Si(100)-(2×1), with one OH and one H on each dimer, and every OH on the same side of the row, band of the antisymmetric C-H stretch of CH2 bonded to C and N (the lower in wavenumber of 2 such; one mode per cell) at the reacting site after the step O-H* + Hf(NEtMe)4 → O-Hf(NEtMe)3* + HNEtMe, 1.2 nm² cell
functional: rev-vdW-DF2
remark: not checked against measurements; the product may have lower forms
IIR per cell (E ⊥ surface): 8.6 km/mol

α-cristobalite SiO2(101) with 4.9 single silanols per nm², band of the antisymmetric Hf-Cl stretch of Cl bonded to Hf (one mode per cell) at the reacting site before the step O-HfCl3* + H2S → O-HfCl2(SH)* + HCl (earlier: HfCl4 binds at O-H and loses Cl as HCl), 1.6 nm² cell
functional: rev-vdW-DF2
remark: not checked against measurements; less sure, as it couples to atoms that were held
IIR per cell (E ⊥ surface): 4.5 km/mol

(0001)-oriented β-Si₃N₄ with 6.0 NH₂ and 6.0 NH surface species per nm², band of the twist of NH2 bonded to two Si (mixed with the Mo-N stretch of N bonded to Mo and Si; the higher in wavenumber of 2 such; one mode per cell) at the reacting site after the step N-MoF5* + NH3 → N-MoF4(NH2)* + HF (earlier: MoF6 binds at N-H and loses F as HF; one surface proton had also moved), 1.5 nm² cell
functional: r2SCAN+rVV10
remark: not checked against measurements; the product may have lower forms
IIR per cell (E ⊥ surface): 48 km/mol

hydroxylated α-Al₂O₃(0001) (15.3 bridging OH/nm²), band of the O-H stretch of hydrogen-bonded OH bonded to two Al (the 4th highest in wavenumber of 4 such; one mode per cell) at the reacting site before the step O-H* + O-MoF5* → (O)2MoF4* + HF (earlier: MoF6 binds at O-H and loses F as HF), 1.4 nm² cell
functional: rev-vdW-DF2
remark: not checked against measurements
IIR per cell (E ⊥ surface): 0.2 km/mol

(2×1)-reconstructed Ge(100) surface with each dimer capped by one OH and one H and all OH on the same side of the row, band of the symmetric Mo-O stretch of O bonded to Mo (one mode per cell) at the reacting site after the step O-H* + MoO2Cl2 → O-MoO2Cl* + HCl, 1.3 nm² cell
functional: r2SCAN+rVV10
remark: not checked against measurements; this method's intensities are noisy on Si and Ge, and weak ones by twofold or more; the product may have lower forms
IIR per cell (E ⊥ surface): 0.1 km/mol

otherwise clean GaN(10-10), band of the bend of NH bonded to three Ga (2 modes per cell) at the reacting site before the step H* + H* → H2(g) (at two bonded surface atoms (Ga-H and N-H)), 1.3 nm² cell
functional: DFT-PBEsol
remark: not checked against measurements
IIR per cell (E ⊥ surface): 5.6 km/mol

bare ruthenium (0001) substrate, band of the Hf-Cl stretch of Cl bonded to Hf and Ru (2 modes per cell) at the reacting site after the step HfCl4 → HfCl3* + Cl*, 1.0 nm² cell
functional: DFT-PBEsol
remark: not checked against measurements; the product may have lower forms
IIR per cell (E ⊥ surface): 1.2 km/mol

hydroxylated MgO(111), with 13.1 bridging OH per nm², band of the antisymmetric Si-C stretch of CH3 bonded to Si (mixed with the rock of CH3 bonded to Si; one mode per cell) at the reacting site after the step O-H* + SiMe3(NMe2) → O-SiMe3* + HNMe2, 0.9 nm² cell
functional: DFT-PBEsol
remark: not checked against measurements; the product may have lower forms
IIR per cell (E ⊥ surface): 0.0 km/mol

hydroxylated monoclinic HfO2(-111), with 2.3 terminal OH and 2.3 bridging OH per nm², band of the skeletal bend at C bonded to two C and N (mixed with the bend of CH bonded to two C; the highest in wavenumber of 4 such; one mode per cell) at the reacting site after the step OH* + aniline → NHPh* + H2O, 1.3 nm² cell
functional: DFT-PBEsol
remark: not checked against measurements; the product may have lower forms
IIR per cell (E ⊥ surface): 14 km/mol

AlN(101̄0) passivated with one NH₂ group on every outermost Al and one H atom on every outermost N, band of the rock of CH3 bonded to N (the highest in wavenumber of 3 such; 3 modes per cell) at the reacting site after the step N-H* + Hf(NMe2)4 → N-Hf(NMe2)3* + HNMe2, 0.9 nm² cell
functional: DFT-PBEsol
remark: not checked against measurements; the product may have lower forms
IIR per cell (E ⊥ surface): 14 km/mol

hydroxyl-covered monoclinic ZrO₂(1̄11) with 4.5 bridged OH groups per nm², band of the symmetric C-H stretch of CH3 bonded to Si (3 modes per cell) at the reacting site after the step O-H* + SiMe3(NMe2) → O-SiMe3* + HNMe2, 1.3 nm² cell
functional: rev-vdW-DF2
remark: not checked against measurements; the product may have lower forms
IIR per cell (E ⊥ surface): 2.1 km/mol